Relaxed structures from a DFT study of CoCp(CO)2 adsorbed on α-cristobalite SiO2(101) with 4.9 Si-CH3 per nm²

They can include metastable forms and reference structures, such as a clean host or a free molecule. Learned potentials proposed many of the starting structures, and made any amorphous part.

A slab (C15CoH37O58Si32), relaxed in r2SCAN+rVV10 with the first 40 atoms held:
143
Lattice="12.8567 0 0 -2.0524 12.6918 0 0 0 30" pbc="T T F"
H 7.08 2.814 5
H 3.353 5.987 5
H -0.375 9.16 5
H 8.755 12.333 5
H 1.73 0.184 5.474
H 10.859 3.357 5.474
H 7.132 6.53 5.474
H 3.405 9.703 5.474
O 5.86 1.102 6.332
O 2.133 4.275 6.332
O 11.262 7.448 6.332
O 7.535 10.621 6.332
Si 6.589 2.542 6.355
Si 2.862 5.715 6.355
Si -0.866 8.888 6.355
Si 8.264 12.061 6.355
Si 2.254 0.294 6.843
O 9.267 0.518 6.773
Si 11.383 3.467 6.843
O 5.539 3.691 6.773
Si 7.656 6.64 6.843
O 1.812 6.864 6.773
Si 3.929 9.813 6.843
O 10.941 10.037 6.773
O 0 2.816 6.898
O 9.129 5.989 6.898
O 5.402 9.162 6.898
O 1.675 12.335 6.898
Si 5.232 0.017 7.345
O 2.383 1.84 7.29
Si 1.505 3.19 7.345
O 11.512 5.013 7.29
Si 10.634 6.363 7.345
O 7.785 8.186 7.29
Si 6.907 9.536 7.345
O 4.058 11.358 7.29
O 7.806 2.577 7.414
O 4.078 5.75 7.414
O 0.351 8.923 7.414
O 9.48 12.096 7.414
Si 9.105 1.719 7.845
Si 5.375 4.893 7.841
Si 1.649 8.066 7.841
Si 10.777 11.239 7.843
O 10.407 2.674 7.865
O 6.681 5.845 7.865
O 2.954 9.019 7.865
O -0.773 12.189 7.865
O 5.267 0.631 8.841
O 1.547 3.83 8.832
O 10.684 6.966 8.842
O 6.947 10.149 8.842
O 8.914 1.119 9.331
O 5.16 4.297 9.321
O 1.437 7.473 9.323
O 10.557 10.658 9.331
Si 4.726 0.38 10.339
O 0.241 2.115 10.292
Si 0.994 3.547 10.319
Si 10.131 6.723 10.335
Si 6.406 9.902 10.341
O 9.348 5.314 10.394
O 5.645 8.482 10.391
O 1.92 11.646 10.389
O 3.697 1.552 10.747
O 9.117 7.922 10.704
O 5.385 11.085 10.742
Si 9.538 1.291 10.812
O 7.255 3.768 10.844
Si 5.796 4.46 10.795
O -0.041 4.705 10.765
O 3.54 6.954 10.842
Si 2.075 7.63 10.797
O -0.197 10.127 10.837
Si -1.658 10.814 10.804
O 11.002 0.616 10.905
O 9.683 2.848 11.222
O 5.961 6.013 11.217
O 2.22 9.183 11.232
O -1.498 12.366 11.241
Si 12.514 1.027 11.349
O 5.944 0.428 11.404
O 2.196 3.568 11.406
Si 8.742 4.167 11.366
O 11.335 6.752 11.416
Si 5.03 7.34 11.366
O 7.621 9.941 11.414
Si 1.292 10.512 11.364
Si 3.523 2.737 11.846
O 4.811 3.726 11.84
O 1.097 6.878 11.836
Si 8.936 9.074 11.832
Si 5.2 12.263 11.846
O 8.553 0.547 11.859
Si -0.201 5.905 11.853
O 10.225 10.066 11.856
C 12.573 1.729 13.057
H 0.503 2.479 13.146
C 8.668 4.688 13.135
C 4.96 7.885 13.127
C 1.197 11.071 13.121
H 0.352 11.754 13.239
H 11.624 2.214 13.293
H 7.792 5.316 13.307
H 4.128 8.578 13.266
H 8.242 11.592 13.32
H 9.548 5.248 13.452
H 8.004 7.533 13.488
C 8.729 8.347 13.508
H 5.871 8.388 13.456
H 2.094 11.593 13.455
C 4.977 11.591 13.543
C 3.353 2.087 13.56
C -0.381 5.294 13.58
H 4.167 10.862 13.576
H 2.54 1.367 13.651
H 11.689 4.547 13.681
H -0.11 0.963 13.811
H 8.574 3.808 13.777
H 4.791 7.026 13.781
H 1.034 10.216 13.781
H 4.279 1.592 13.859
H 0.555 4.845 13.918
H 9.676 7.939 13.868
H 5.883 11.092 13.894
H -0.611 6.126 14.25
H 8.38 9.089 14.228
H 3.168 2.901 14.263
C 8.617 11.96 14.262
H 4.739 12.385 14.256
H 10.376 10.664 14.681
H 9.222 0.882 14.767
C 10.112 0.329 15.027
C 9.745 11.488 14.977
C 10.94 0.562 16.179
Co 8.08 11.322 16.182
C 9.924 12.305 16.152
C 6.46 11.367 16.743
H 10.769 1.305 16.942
C 8.358 9.773 16.865
H 10.698 12.18 16.893
O 5.37 11.399 17.111
O 8.545 8.731 17.313

A slab (C15CoH37O58Si32), relaxed in r2SCAN+rVV10 with the first 40 atoms held:
143
Lattice="12.8567 0 0 -2.0524 12.6918 0 0 0 30" pbc="T T F"
H 7.08 2.814 5
H 3.353 5.987 5
H -0.375 9.16 5
H 8.755 12.333 5
H 1.73 0.184 5.474
H 10.859 3.357 5.474
H 7.132 6.53 5.474
H 3.405 9.703 5.474
O 5.86 1.102 6.332
O 2.133 4.275 6.332
O 11.262 7.448 6.332
O 7.535 10.621 6.332
Si 6.589 2.542 6.355
Si 2.862 5.715 6.355
Si -0.866 8.888 6.355
Si 8.264 12.061 6.355
Si 2.254 0.294 6.843
O 9.267 0.518 6.773
Si 11.383 3.467 6.843
O 5.539 3.691 6.773
Si 7.656 6.64 6.843
O 1.812 6.864 6.773
Si 3.929 9.813 6.843
O 10.941 10.037 6.773
O 0 2.816 6.898
O 9.129 5.989 6.898
O 5.402 9.162 6.898
O 1.675 12.335 6.898
Si 5.232 0.017 7.345
O 2.383 1.84 7.29
Si 1.505 3.19 7.345
O 11.512 5.013 7.29
Si 10.634 6.363 7.345
O 7.785 8.186 7.29
Si 6.907 9.536 7.345
O 4.058 11.358 7.29
O 7.806 2.577 7.414
O 4.078 5.75 7.414
O 0.351 8.923 7.414
O 9.48 12.096 7.414
Si 9.104 1.719 7.845
Si 5.375 4.893 7.841
Si 1.649 8.066 7.841
Si 10.777 11.239 7.843
O 10.407 2.674 7.865
O 6.681 5.845 7.865
O 2.954 9.019 7.865
O -0.772 12.189 7.865
O 5.266 0.632 8.841
O 1.545 3.832 8.831
O 10.685 6.968 8.842
O 6.948 10.149 8.842
O 8.912 1.118 9.33
O 5.159 4.296 9.321
O 1.437 7.473 9.323
O 10.557 10.659 9.332
Si 4.73 0.37 10.339
O 0.255 2.102 10.286
Si 0.997 3.538 10.319
Si 10.133 6.715 10.334
Si 6.41 9.893 10.341
O 9.358 5.302 10.385
O 5.656 8.469 10.385
O 1.931 11.632 10.382
O 9.114 7.907 10.711
O 5.383 11.069 10.749
Si 9.54 1.284 10.809
O 3.694 1.534 10.757
O 7.259 3.764 10.836
Si 5.798 4.452 10.794
O -0.045 4.686 10.775
O 3.543 6.95 10.837
Si 2.076 7.622 10.797
O -0.195 10.125 10.833
Si -1.657 10.809 10.805
O 11.005 0.613 10.894
O 9.682 2.84 11.227
O 5.959 6.004 11.225
O 2.217 9.173 11.241
Si 12.515 1.024 11.346
O -1.501 12.357 11.253
O 5.949 0.42 11.403
O 2.203 3.563 11.4
Si 8.745 4.162 11.362
O 11.34 6.744 11.413
Si 5.033 7.334 11.364
O 7.625 9.933 11.414
Si 1.295 10.507 11.362
Si 3.525 2.728 11.848
O 4.818 3.708 11.838
O 1.103 6.86 11.833
Si 8.938 9.064 11.835
Si 5.203 12.254 11.847
O 8.56 0.533 11.855
Si -0.2 5.894 11.855
O 10.23 10.051 11.854
C 12.564 1.739 13.048
H 0.481 2.502 13.133
C 8.668 4.691 13.128
C 4.96 7.888 13.122
C 1.196 11.077 13.115
H 0.362 11.773 13.223
H 11.607 2.212 13.28
H 7.794 5.324 13.293
H 4.133 8.588 13.254
H 8.234 11.606 13.319
H 9.549 5.249 13.445
H 8 7.535 13.501
C 8.732 8.344 13.514
H 5.873 8.386 13.451
H 2.099 11.587 13.453
C 4.986 11.588 13.547
C 3.347 2.091 13.565
C -0.383 5.296 13.586
H 4.171 10.865 13.591
H 2.524 1.384 13.662
H 11.688 4.55 13.692
H -0.108 0.982 13.809
H 8.569 3.815 13.774
H 4.782 7.034 13.779
H 1.017 10.228 13.779
H 4.267 1.584 13.868
H 0.553 4.851 13.931
H 9.678 7.929 13.869
H 5.892 11.082 13.889
H -0.615 6.134 14.248
H 8.395 9.091 14.235
H 3.174 2.913 14.263
C 8.624 11.965 14.258
H 4.762 12.385 14.26
H 10.431 10.714 14.595
H 9.196 0.832 14.841
C 9.784 11.511 14.928
C 10.109 0.302 15.064
C 9.968 12.305 16.119
C 10.962 0.536 16.195
Co 8.158 11.273 16.179
C 6.526 11.203 16.701
H 10.765 12.184 16.836
C 8.536 9.762 16.899
H 10.794 1.259 16.977
O 5.43 11.155 17.047
O 8.792 8.744 17.369

A slab (C15CoH37O58Si32), relaxed in r2SCAN+rVV10 with the first 40 atoms held:
143
Lattice="12.8567 0 0 -2.0524 12.6918 0 0 0 30" pbc="T T F"
H 7.08 2.814 5
H 3.353 5.987 5
H -0.375 9.16 5
H 8.755 12.333 5
H 1.73 0.184 5.474
H 10.859 3.357 5.474
H 7.132 6.53 5.474
H 3.405 9.703 5.474
O 5.86 1.102 6.332
O 2.133 4.275 6.332
O 11.262 7.448 6.332
O 7.535 10.621 6.332
Si 6.589 2.542 6.355
Si 2.862 5.715 6.355
Si -0.866 8.888 6.355
Si 8.264 12.061 6.355
Si 2.254 0.294 6.843
O 9.267 0.518 6.773
Si 11.383 3.467 6.843
O 5.539 3.691 6.773
Si 7.656 6.64 6.843
O 1.812 6.864 6.773
Si 3.929 9.813 6.843
O 10.941 10.037 6.773
O 0 2.816 6.898
O 9.129 5.989 6.898
O 5.402 9.162 6.898
O 1.675 12.335 6.898
Si 5.232 0.017 7.345
O 2.383 1.84 7.29
Si 1.505 3.19 7.345
O 11.512 5.013 7.29
Si 10.634 6.363 7.345
O 7.785 8.186 7.29
Si 6.907 9.536 7.345
O 4.058 11.358 7.29
O 7.806 2.577 7.414
O 4.078 5.75 7.414
O 0.351 8.923 7.414
O 9.48 12.096 7.414
Si 9.103 1.719 7.842
Si 5.375 4.892 7.841
Si 1.649 8.066 7.841
Si 10.777 11.239 7.841
O 10.408 2.672 7.865
O 6.68 5.845 7.865
O 2.954 9.018 7.865
O -0.774 12.191 7.865
O 5.278 0.644 8.836
O 1.55 3.801 8.843
O 10.674 6.978 8.842
O 6.952 10.153 8.84
O 8.89 1.121 9.323
O 5.161 4.291 9.319
O 1.438 7.474 9.326
O 10.564 10.637 9.32
Si 4.743 0.359 10.331
Si 1.018 3.533 10.342
Si 10.145 6.706 10.342
Si 6.419 9.879 10.338
O 1.941 11.621 10.324
O 0.254 2.113 10.374
O 9.399 5.276 10.371
O 5.667 8.451 10.355
O 11.001 0.587 10.825
Si 9.536 1.266 10.794
O 3.706 1.516 10.772
O 7.279 3.763 10.816
Si 5.814 4.441 10.787
O -0.006 4.709 10.761
O 3.549 6.944 10.833
Si 2.088 7.628 10.795
O 9.111 7.867 10.773
O -0.176 10.111 10.819
Si -1.641 10.79 10.788
O 5.383 11.039 10.765
O 9.692 2.817 11.232
O 5.966 5.993 11.219
O 2.236 9.177 11.242
O -1.488 12.342 11.219
Si 5.045 7.327 11.345
Si 1.313 10.516 11.332
O 5.951 0.384 11.408
Si 12.489 0.977 11.351
O 2.231 3.562 11.416
Si 8.766 4.149 11.35
O 11.362 6.744 11.411
O 7.631 9.91 11.411
O 8.565 0.516 11.841
O 4.847 3.69 11.838
O 1.118 6.878 11.85
O 10.249 10.039 11.84
Si 3.549 2.716 11.858
Si -0.179 5.897 11.852
Si 8.948 9.068 11.858
Si 5.215 12.232 11.857
C 12.41 1.534 13.108
C 8.676 4.718 13.102
C 4.989 7.894 13.099
C 1.241 11.144 13.063
H 11.569 2.217 13.24
H 7.866 5.442 13.211
H 0.374 11.796 13.181
H 4.128 8.545 13.266
H 2.128 11.714 13.342
H 0.458 2.052 13.429
H 9.597 5.196 13.44
H 5.88 8.448 13.396
C 3.378 2.094 13.583
H 11.723 4.482 13.63
C -0.36 5.247 13.566
C 8.777 8.44 13.58
C 5.029 11.59 13.571
H 2.573 1.368 13.688
H 7.974 7.71 13.681
H 4.225 10.857 13.654
H 12.252 0.678 13.769
H 8.465 3.875 13.764
H 4.891 7.035 13.768
H 1.147 10.318 13.77
H 4.304 1.611 13.902
H 0.581 4.799 13.894
H 9.708 7.957 13.889
H 5.954 11.106 13.891
H 1.536 7.796 14.082
H 3.182 2.921 14.269
H -0.61 6.046 14.268
H 8.576 9.26 14.273
H 4.817 12.403 14.27
C 1.579 7.831 15.16
H 3.257 6.449 15.65
H 0.003 9.313 15.711
C 2.478 7.113 15.991
C 0.77 8.619 16.022
O 2.522 11.984 16.25
Co 2.742 9.128 16.319
C 4.455 9.194 16.282
O 5.605 9.24 16.254
C 2.607 10.837 16.284
C 2.18 7.407 17.369
C 1.126 8.335 17.388
H 2.7 7.009 18.225
H 0.682 8.786 18.261

A slab (C15CoH37O58Si32), relaxed in r2SCAN+rVV10 with the first 40 atoms held:
143
Lattice="12.8567 0 0 -2.0524 12.6918 0 0 0 30" pbc="T T F"
H 7.08 2.814 5
H 3.353 5.987 5
H -0.375 9.16 5
H 8.755 12.333 5
H 1.73 0.184 5.474
H 10.859 3.357 5.474
H 7.132 6.53 5.474
H 3.405 9.703 5.474
O 5.86 1.102 6.332
O 2.133 4.275 6.332
O 11.262 7.448 6.332
O 7.535 10.621 6.332
Si 6.589 2.542 6.355
Si 2.862 5.715 6.355
Si -0.866 8.888 6.355
Si 8.264 12.061 6.355
Si 2.254 0.294 6.843
O 9.267 0.518 6.773
Si 11.383 3.467 6.843
O 5.539 3.691 6.773
Si 7.656 6.64 6.843
O 1.812 6.864 6.773
Si 3.929 9.813 6.843
O 10.941 10.037 6.773
O 0 2.816 6.898
O 9.129 5.989 6.898
O 5.402 9.162 6.898
O 1.675 12.335 6.898
Si 5.232 0.017 7.345
O 2.383 1.84 7.29
Si 1.505 3.19 7.345
O 11.512 5.013 7.29
Si 10.634 6.363 7.345
O 7.785 8.186 7.29
Si 6.907 9.536 7.345
O 4.058 11.358 7.29
O 7.806 2.577 7.414
O 4.078 5.75 7.414
O 0.351 8.923 7.414
O 9.48 12.096 7.414
Si 9.103 1.719 7.842
Si 5.375 4.892 7.84
Si 1.649 8.066 7.841
Si 10.777 11.239 7.841
O 10.408 2.672 7.865
O 6.68 5.845 7.865
O 2.954 9.018 7.865
O -0.774 12.191 7.865
O 5.277 0.641 8.838
O 1.55 3.801 8.843
O 10.674 6.978 8.842
O 6.955 10.155 8.839
O 8.89 1.121 9.323
O 5.161 4.287 9.317
O 1.439 7.473 9.326
O 10.566 10.637 9.32
Si 4.743 0.357 10.334
Si 1.019 3.53 10.342
Si 10.145 6.704 10.342
O 5.665 8.45 10.343
Si 6.418 9.878 10.335
O 1.939 11.619 10.331
O 0.257 2.109 10.371
O 9.399 5.274 10.369
O 11.001 0.586 10.824
Si 9.537 1.265 10.794
O 3.708 1.515 10.774
O 7.279 3.759 10.814
Si 5.815 4.439 10.784
O -0.009 4.702 10.762
O 3.551 6.943 10.834
Si 2.089 7.625 10.794
O 9.11 7.865 10.774
O -0.177 10.108 10.823
Si -1.642 10.788 10.789
O 5.382 11.037 10.763
O 9.692 2.816 11.232
O 5.97 5.992 11.209
O 2.235 9.173 11.244
O -1.488 12.34 11.221
Si 12.49 0.976 11.349
Si 8.765 4.147 11.348
Si 5.05 7.327 11.337
Si 1.312 10.512 11.337
O 5.952 0.382 11.41
O 2.231 3.561 11.415
O 11.362 6.741 11.411
O 7.628 9.905 11.412
O 8.567 0.513 11.84
O 4.847 3.692 11.837
O 1.119 6.872 11.845
O 10.246 10.038 11.839
Si 3.55 2.716 11.858
Si -0.18 5.893 11.852
Si 8.947 9.065 11.858
Si 5.216 12.229 11.857
C 12.41 1.535 13.106
C 8.674 4.721 13.099
C 5.011 7.895 13.091
C 1.241 11.133 13.071
H 11.576 2.228 13.233
H 7.858 5.438 13.208
H 0.378 11.791 13.19
H 4.137 8.525 13.275
H 0.462 2.043 13.43
H 9.591 5.207 13.434
H 5.894 8.472 13.368
H 2.131 11.697 13.354
C 3.38 2.096 13.583
H 11.714 4.49 13.634
C -0.361 5.247 13.567
C 8.777 8.438 13.581
C 5.033 11.585 13.57
H 2.579 1.365 13.688
H 7.977 7.705 13.682
H 4.233 10.848 13.652
H 12.24 0.682 13.767
H 8.471 3.878 13.764
H 4.95 7.036 13.764
H 1.139 10.305 13.774
H 4.309 1.619 13.903
H 0.576 4.789 13.892
H 9.71 7.96 13.89
H 5.961 11.106 13.89
H 1.565 7.791 14.038
H 3.178 2.922 14.269
H -0.6 6.049 14.268
H 8.573 9.257 14.273
H 4.817 12.396 14.27
C 1.629 7.787 15.115
H 3.315 6.389 15.517
H 0.063 9.245 15.752
C 2.544 7.04 15.899
C 0.836 8.54 16.022
O 5.672 9.179 16.23
Co 2.81 9.044 16.299
C 4.523 9.123 16.261
C 2.664 10.752 16.299
O 2.569 11.899 16.289
C 2.274 7.282 17.292
C 1.218 8.206 17.369
H 2.814 6.852 18.121
H 0.791 8.621 18.267

A slab (C15CoH37O58Si32), relaxed in r2SCAN+rVV10 with the first 40 atoms held:
143
Lattice="12.8567 0 0 -2.0524 12.6918 0 0 0 30" pbc="T T F"
H 7.08 2.814 5
H 3.353 5.987 5
H -0.375 9.16 5
H 8.755 12.333 5
H 1.73 0.184 5.474
H 10.859 3.357 5.474
H 7.132 6.53 5.474
H 3.405 9.703 5.474
O 5.86 1.102 6.332
O 2.133 4.275 6.332
O 11.262 7.448 6.332
O 7.535 10.621 6.332
Si 6.589 2.542 6.355
Si 2.862 5.715 6.355
Si -0.866 8.888 6.355
Si 8.264 12.061 6.355
Si 2.254 0.294 6.843
O 9.267 0.518 6.773
Si 11.383 3.467 6.843
O 5.539 3.691 6.773
Si 7.656 6.64 6.843
O 1.812 6.864 6.773
Si 3.929 9.813 6.843
O 10.941 10.037 6.773
O 0 2.816 6.898
O 9.129 5.989 6.898
O 5.402 9.162 6.898
O 1.675 12.335 6.898
Si 5.232 0.017 7.345
O 2.383 1.84 7.29
Si 1.505 3.19 7.345
O 11.512 5.013 7.29
Si 10.634 6.363 7.345
O 7.785 8.186 7.29
Si 6.907 9.536 7.345
O 4.058 11.358 7.29
O 7.806 2.577 7.414
O 4.078 5.75 7.414
O 0.351 8.923 7.414
O 9.48 12.096 7.414
Si 9.103 1.719 7.842
Si 5.375 4.892 7.84
Si 1.649 8.066 7.841
Si 10.777 11.239 7.841
O 10.408 2.672 7.865
O 6.68 5.845 7.865
O 2.954 9.018 7.865
O -0.774 12.191 7.865
O 5.278 0.641 8.838
O 1.55 3.801 8.843
O 10.675 6.977 8.842
O 6.954 10.155 8.84
O 8.891 1.121 9.323
O 5.161 4.289 9.319
O 1.438 7.471 9.324
O 10.567 10.638 9.321
Si 4.741 0.363 10.333
Si 1.018 3.536 10.342
Si 10.144 6.709 10.342
O 5.661 8.456 10.35
Si 6.417 9.882 10.336
O 1.932 11.629 10.336
O 0.252 2.116 10.375
O 9.395 5.281 10.374
O 11.001 0.588 10.828
Si 9.537 1.269 10.795
O 3.709 1.527 10.767
O 7.278 3.762 10.818
Si 5.815 4.443 10.786
O -0.006 4.713 10.76
O 3.55 6.943 10.833
Si 2.09 7.628 10.791
O 9.113 7.873 10.77
O -0.178 10.11 10.828
Si -1.641 10.793 10.79
O 5.383 11.045 10.761
O 9.693 2.821 11.229
O 5.971 5.997 11.209
O 2.24 9.178 11.23
O -1.486 12.346 11.219
Si 5.048 7.329 11.339
Si 1.313 10.513 11.338
O 5.949 0.387 11.41
Si 12.49 0.979 11.352
O 2.229 3.566 11.417
Si 8.765 4.15 11.351
O 11.361 6.747 11.412
O 7.626 9.909 11.413
O 8.564 0.521 11.842
O 4.845 3.7 11.84
O 1.119 6.882 11.848
O 10.244 10.046 11.841
Si 3.549 2.722 11.857
Si -0.179 5.901 11.852
Si 8.947 9.071 11.858
Si 5.215 12.236 11.857
C 12.411 1.536 13.109
C 8.675 4.718 13.104
C 4.998 7.893 13.094
C 1.254 11.114 13.079
H 11.581 2.233 13.237
H 7.853 5.428 13.217
H 0.365 11.73 13.231
H 4.152 8.563 13.26
H 2.124 11.715 13.347
H 0.466 2.038 13.435
H 9.589 5.21 13.437
H 5.901 8.427 13.393
C 3.379 2.09 13.578
H 11.712 4.501 13.635
C -0.358 5.252 13.566
C 8.779 8.438 13.579
C 5.032 11.591 13.569
H 2.587 1.347 13.672
H 7.987 7.697 13.675
H 4.225 10.861 13.653
H 12.235 0.682 13.768
H 8.48 3.871 13.767
H 4.88 7.035 13.76
H 1.211 10.273 13.774
H 4.312 1.622 13.899
H 0.578 4.787 13.886
H 9.716 7.968 13.888
H 5.956 11.102 13.885
H 1.75 7.606 14.098
H 3.162 2.909 14.268
H -0.588 6.054 14.27
H 8.565 9.253 14.273
H 4.826 12.402 14.271
C 1.761 7.675 15.176
H 0.109 9.104 15.626
H 3.479 6.38 15.765
C 0.893 8.453 15.984
C 2.663 7.023 16.059
O 5.692 9.264 16.221
Co 2.836 9.053 16.326
C 4.545 9.181 16.265
C 2.639 10.756 16.306
O 2.513 11.9 16.284
C 2.308 7.345 17.416
C 1.22 8.231 17.369
H 0.732 8.694 18.212
H 2.816 6.996 18.3

A slab (C15CoH37O58Si32), relaxed in r2SCAN+rVV10 with the first 40 atoms held:
143
Lattice="12.8567 0 0 -2.0524 12.6918 0 0 0 30" pbc="T T F"
H 7.08 2.814 5
H 3.353 5.987 5
H -0.375 9.16 5
H 8.755 12.333 5
H 1.73 0.184 5.474
H 10.859 3.357 5.474
H 7.132 6.53 5.474
H 3.405 9.703 5.474
O 5.86 1.102 6.332
O 2.133 4.275 6.332
O 11.262 7.448 6.332
O 7.535 10.621 6.332
Si 6.589 2.542 6.355
Si 2.862 5.715 6.355
Si -0.866 8.888 6.355
Si 8.264 12.061 6.355
Si 2.254 0.294 6.843
O 9.267 0.518 6.773
Si 11.383 3.467 6.843
O 5.539 3.691 6.773
Si 7.656 6.64 6.843
O 1.812 6.864 6.773
Si 3.929 9.813 6.843
O 10.941 10.037 6.773
O 0 2.816 6.898
O 9.129 5.989 6.898
O 5.402 9.162 6.898
O 1.675 12.335 6.898
Si 5.232 0.017 7.345
O 2.383 1.84 7.29
Si 1.505 3.19 7.345
O 11.512 5.013 7.29
Si 10.634 6.363 7.345
O 7.785 8.186 7.29
Si 6.907 9.536 7.345
O 4.058 11.358 7.29
O 7.806 2.577 7.414
O 4.078 5.75 7.414
O 0.351 8.923 7.414
O 9.48 12.096 7.414
Si 9.103 1.719 7.841
Si 5.375 4.894 7.842
Si 1.649 8.065 7.841
Si 10.777 11.239 7.841
O 10.408 2.673 7.866
O 6.682 5.844 7.865
O 2.953 9.019 7.865
O -0.774 12.191 7.865
O 5.282 0.621 8.843
O 1.551 3.801 8.844
O 10.673 6.974 8.844
O 6.952 10.182 8.829
O 8.891 1.123 9.322
O 5.158 4.313 9.33
O 1.445 7.456 9.321
O 10.564 10.638 9.321
Si 4.741 0.353 10.338
Si 1.021 3.524 10.342
Si 10.152 6.693 10.345
O 5.69 8.419 10.26
Si 6.414 9.864 10.317
O 0.275 2.095 10.369
O 9.418 5.256 10.374
O 1.917 11.629 10.377
O 3.72 1.538 10.734
O 11.007 0.591 10.82
Si 9.536 1.254 10.795
O 7.271 3.774 10.821
Si 5.805 4.451 10.801
O -0.017 4.687 10.765
O 3.563 6.942 10.841
Si 2.096 7.614 10.789
O 9.107 7.84 10.784
O -0.184 10.096 10.825
Si -1.647 10.778 10.793
O 5.359 10.992 10.792
O 2.238 9.166 11.212
O -1.492 12.328 11.235
O 9.671 2.801 11.257
O 5.957 5.995 11.269
Si 5.064 7.357 11.318
O 5.954 0.375 11.409
Si 12.496 0.971 11.351
O 2.232 3.565 11.419
Si 8.761 4.144 11.355
O 11.374 6.739 11.409
O 7.622 9.886 11.394
Si 1.303 10.49 11.355
O 8.574 0.475 11.826
Si 3.546 2.705 11.85
O 4.842 3.686 11.849
Si -0.171 5.887 11.848
O 1.138 6.848 11.842
O 10.237 10.024 11.834
Si 8.939 9.051 11.856
Si 5.21 12.211 11.862
C 5.045 8.096 13.004
C 12.416 1.545 13.102
C 8.659 4.734 13.101
H 4.146 8.707 13.117
C 1.23 11.016 13.121
H 11.632 2.297 13.207
H 7.884 5.5 13.179
H 5.904 8.748 13.168
H 0.342 11.627 13.294
H 0.497 1.983 13.446
H 2.1 11.598 13.427
H 2.637 1.155 13.511
C 3.349 1.98 13.53
H 9.59 5.173 13.461
C -0.339 5.243 13.566
C 8.754 8.441 13.583
C 5.032 11.637 13.601
H 11.66 4.58 13.68
H 7.916 7.752 13.698
H 4.221 10.923 13.74
H 12.169 0.709 13.762
H 8.39 3.909 13.766
H 0.554 4.671 13.827
H 2.939 5.759 13.789
H 5.038 7.351 13.8
H 1.166 10.142 13.773
H 4.307 1.584 13.877
H 9.664 7.921 13.891
H 5.958 11.162 13.935
H 5.478 4.956 14.168
H 3.006 2.713 14.261
H -0.441 6.064 14.279
H 8.6 9.277 14.269
H 4.846 12.493 14.254
C 3.343 5.313 14.688
C 4.678 4.903 14.888
C 2.598 5.034 15.894
O 2.904 8.926 15.919
H 1.553 5.252 16.048
C 3.396 7.898 16.082
C 4.772 4.415 16.228
Co 4.143 6.367 16.282
H 5.673 4.057 16.702
C 3.475 4.458 16.834
C 5.406 7.016 17.244
H 3.23 4.149 17.837
O 6.259 7.455 17.878
